When Ba₃ZrTi₂O₉ in Pmm2 (at 10 GPa) is calculated with PW91 (remark: doubtful), the mh* (harmonic average over directions) is 1.186 m0.